{"formula": "Ni4MnSb", "sg": "C2/m", "xc": "r²SCAN", "electrons per atom (filled shells, Sb 5p)": 3.7, "band centre from the Fermi level (filled shells, Sb 5p) [eV]": -5.25}
{"formula": "Rb2C3O3N3H", "sg": "Cmcm", "xc": "r²SCAN", "electrons per atom (filled shells, Rb 4p)": 6.0, "band centre from the valence band top (filled shells, Rb 4p) [eV]": -8.76, "electrons per atom (filled shells, C 2p)": 1.8, "band centre from the valence band top (filled shells, C 2p) [eV]": -5.97, "electrons per atom (filled shells, O 2p)": 4.8, "band centre from the valence band top (filled shells, O 2p) [eV]": -2.41}
{"formula": "Ni2Rb5O4", "sg": "P-1", "xc": "r²SCAN", "electrons per atom (filled shells, Rb 4p)": 5.9, "band centre from the valence band top (filled shells, Rb 4p) [eV]": -12.45, "electrons per atom (filled shells, Ni 3d)": 8.4, "band centre from the valence band top (filled shells, Ni 3d) [eV]": -2.66, "electrons per atom (filled shells, O 2p)": 5.2, "band centre from the valence band top (filled shells, O 2p) [eV]": -3.61}
{"formula": "AlIn8Ca2", "sg": "P4/mmm", "xc": "r²SCAN", "electrons per atom (filled shells, In 5s)": 1.3, "band centre from the Fermi level (filled shells, In 5s) [eV]": -5.02, "electrons per atom (filled shells, In 5p)": 2.0, "band centre from the Fermi level (filled shells, In 5p) [eV]": -2.92, "electrons per atom (filled shells, Al 3p)": 2.1, "band centre from the Fermi level (filled shells, Al 3p) [eV]": -4.16}
{"formula": "Ga3ZnAg4", "sg": "Immm", "xc": "r²SCAN", "electrons per atom (filled shells, Ag 4d)": 9.8, "band centre from the Fermi level (filled shells, Ag 4d) [eV]": -5.36, "electrons per atom (filled shells, Zn 3d)": 10, "band centre from the Fermi level (filled shells, Zn 3d) [eV]": -7.78, "electrons per atom (filled shells, Ga 4s)": 1.3, "band centre from the Fermi level (filled shells, Ga 4s) [eV]": -6.15}
{"formula": "Hf3PbO8", "sg": "P2", "xc": "r²SCAN", "electrons per atom (filled shells, Pb 6s)": 0.9, "band centre from the valence band top (filled shells, Pb 6s) [eV]": -6.76, "electrons per atom (filled shells, Pb 6p)": 0.9, "band centre from the valence band top (filled shells, Pb 6p) [eV]": -3.42, "electrons per atom (filled shells, Hf 5d)": 1.6, "band centre from the valence band top (filled shells, Hf 5d) [eV]": -2.84}
{"formula": "Ga4Au3PdY2", "sg": "P-4m2", "xc": "r²SCAN", "electrons per atom (filled shells, Y 4d)": 2.0, "band centre from the Fermi level (filled shells, Y 4d) [eV]": -2.45, "electrons per atom (filled shells, Pd 4d)": 9.3, "band centre from the Fermi level (filled shells, Pd 4d) [eV]": -3.28, "electrons per atom (filled shells, Au 5d)": 9.5, "band centre from the Fermi level (filled shells, Au 5d) [eV]": -5.51}
{"formula": "Ba2La2Si4O13", "sg": "P-1", "xc": "r²SCAN", "electrons per atom (filled shells, Si 3p)": 0.9, "band centre from the valence band top (filled shells, Si 3p) [eV]": -3.94, "electrons per atom (filled shells, O 2p)": 5.1, "band centre from the valence band top (filled shells, O 2p) [eV]": -2.15}
{"formula": "InGeF5", "sg": "C2/m", "xc": "r²SCAN+rVV10", "electrons per atom (filled shells, In 5s)": 0.4, "band centre from the valence band top (filled shells, In 5s) [eV]": -6.38, "electrons per atom (filled shells, In 5p)": 0.5, "band centre from the valence band top (filled shells, In 5p) [eV]": -4.66, "electrons per atom (filled shells, Ge 4s)": 1.9, "band centre from the valence band top (filled shells, Ge 4s) [eV]": -4.46}
{"formula": "Gd2Mo3O12", "sg": "P-421m", "xc": "r²SCAN", "electrons per atom (filled shells, O 2p)": 4.7, "band centre from the valence band top (filled shells, O 2p) [eV]": -1.80}
{"formula": "monoclinic lanthanum tantalate", "sg": "P21/c", "xc": "r²SCAN", "electrons per atom (filled shells, La 5d)": 1.1, "band centre from the valence band top (filled shells, La 5d) [eV]": -2.41, "electrons per atom (filled shells, La 4f)": 0.2, "band centre from the valence band top (filled shells, La 4f) [eV]": -1.31, "electrons per atom (filled shells, Ta 5d)": 2.3, "band centre from the valence band top (filled shells, Ta 5d) [eV]": -3.40}
{"formula": "Ga2InN3", "sg": "Cmc21", "xc": "r²SCAN", "electrons per atom (filled shells, In 5s)": 0.8, "band centre from the valence band top (filled shells, In 5s) [eV]": -5.54, "electrons per atom (filled shells, In 5p)": 0.9, "band centre from the valence band top (filled shells, In 5p) [eV]": -2.93, "electrons per atom (filled shells, Ga 4s)": 0.7, "band centre from the valence band top (filled shells, Ga 4s) [eV]": -7.31}
{"formula": "Ni5Zn2Al", "sg": "I4/mmm", "xc": "r²SCAN", "electrons per atom (filled shells, Ni 3d)": 9.0, "band centre from the Fermi level (filled shells, Ni 3d) [eV]": -1.86, "electrons per atom (filled shells, Zn 3d)": 10, "band centre from the Fermi level (filled shells, Zn 3d) [eV]": -7.53, "electrons per atom (filled shells, Al 3p)": 2.6, "band centre from the Fermi level (filled shells, Al 3p) [eV]": -4.19}
{"formula": "NiMg3Si3", "sg": "C2/m", "xc": "r²SCAN", "electrons per atom (filled shells, Ni 3d)": 9.0, "band centre from the Fermi level (filled shells, Ni 3d) [eV]": -2.54, "electrons per atom (filled shells, Si 3p)": 3.6, "band centre from the Fermi level (filled shells, Si 3p) [eV]": -3.70}
{"formula": "SnAg2YS4", "sg": "I-4m2", "xc": "r²SCAN", "electrons per atom (filled shells, Ag 4d)": 9.8, "band centre from the Fermi level (filled shells, Ag 4d) [eV]": -3.66, "electrons per atom (filled shells, Y 4d)": 1.7, "electrons per atom (filled shells, Sn 5s)": 1.6, "band centre from the Fermi level (filled shells, Sn 5s) [eV]": -6.38, "electrons per atom (filled shells, Sn 5p)": 1.8}
{"formula": "PaRhTe2", "sg": "P21/m", "xc": "r²SCAN+rVV10", "electrons per atom (filled shells, Rh 4d)": 8.1, "band centre from the valence band top (filled shells, Rh 4d) [eV]": -3.28, "electrons per atom (filled shells, Pa 6d)": 2.9, "electrons per atom (filled shells, Pa 5f)": 1.7, "band centre from the valence band top (filled shells, Pa 5f) [eV]": -1.69, "electrons per atom (filled shells, Te 5s)": 1.7}
{"formula": "AgNiMg5", "sg": "P4/mmm", "xc": "r²SCAN", "electrons per atom (filled shells, Ni 3d)": 9.2, "band centre from the Fermi level (filled shells, Ni 3d) [eV]": -1.54, "electrons per atom (filled shells, Ag 4d)": 9.9, "band centre from the Fermi level (filled shells, Ag 4d) [eV]": -5.24}
{"formula": "samarium chromate(V) (SmCrO4)", "sg": "I4122", "xc": "r²SCAN+U", "electrons per atom (filled shells, Sm 5d)": 1.1, "band centre from the valence band top (filled shells, Sm 5d) [eV]": -4.62, "electrons per atom (filled shells, Cr 3d)": 3.9, "band centre from the valence band top (filled shells, Cr 3d) [eV]": -4.98, "electrons per atom (filled shells, O 2p)": 4.8, "band centre from the valence band top (filled shells, O 2p) [eV]": -4.04}
{"formula": "stannite-type InZn2CuSe4", "xc": "r²SCAN", "electrons per atom (filled shells, In 5p)": 1.6, "electrons per atom (filled shells, Se 4p)": 4.9, "band centre from the valence band top (filled shells, Se 4p) [eV]": -3.32}
{"formula": "PdCu3Rb2F12", "sg": "R-3m", "xc": "r²SCAN+U", "electrons per atom (filled shells, F 2p)": 5.7, "band centre from the valence band top (filled shells, F 2p) [eV]": -2.89}
{"formula": "Mg3NiIr2", "sg": "Cmmm", "xc": "r²SCAN", "electrons per atom (filled shells, Ni 3d)": 9.0, "band centre from the Fermi level (filled shells, Ni 3d) [eV]": -1.41, "electrons per atom (filled shells, Ir 5d)": 8.6, "band centre from the Fermi level (filled shells, Ir 5d) [eV]": -2.01}
{"formula": "In2PtBa2", "sg": "C2/m", "xc": "r²SCAN", "electrons per atom (filled shells, Ba 5p)": 5.9, "band centre from the Fermi level (filled shells, Ba 5p) [eV]": -14.00, "electrons per atom (filled shells, Pt 5d)": 9.2, "band centre from the Fermi level (filled shells, Pt 5d) [eV]": -2.94, "electrons per atom (filled shells, In 5s)": 1.5, "band centre from the Fermi level (filled shells, In 5s) [eV]": -5.19}
{"formula": "La3NbO7", "sg": "Cmcm", "xc": "r²SCAN", "electrons per atom (filled shells, O 2p)": 4.8, "band centre from the valence band top (filled shells, O 2p) [eV]": -1.67}
{"formula": "Au7Ba2As", "sg": "P-4m2", "xc": "r²SCAN", "electrons per atom (filled shells, As 4p)": 3.9, "band centre from the Fermi level (filled shells, As 4p) [eV]": -3.38}